DFT results

Q: What does BLYP give for monoclinic LaSrO₄(010) surface (space group Cm, no. 8) (4.1 Å thick film)?
A: The N(E) within ~0.2 eV of EF is 1.236 states/eV per atom.

Task: estimate the r2SCAN+D3(BJ) result for a Cu dopant on a Mo site in trigonal zirconium molybdate (space group P3̄m1, no. 164) (16.7% Cu doping).
Answer: a-axis length 5.968 Å, lattice parameter c 5.135 Å, mean distance between the dopant and its 4 nearest neighbours 1.815 Å and atomic volume change ΔΩ/Ω0 -7.846 %

Q: What does HSE12 give for neutral interstitial Ga in hexagonal Bi₂GaY₆ (space group P6̄2m, no. 189) (27-atom host supercell)?
A: The N(E) within ~0.4 eV of EF is 0.679 states/eV per atom.

Task: estimate the DFT-r2SCAN result for a neutral Mo-site vacancy in trigonal thallium aluminum molybdate (space group P3̄m1, no. 164) (36-atom host supercell).
Answer: calculated largest spacing between adjacent energy levels near the Fermi level 1.488 eV and calculated ε(lowest unoccupied) − ε(highest occupied) 1.488 eV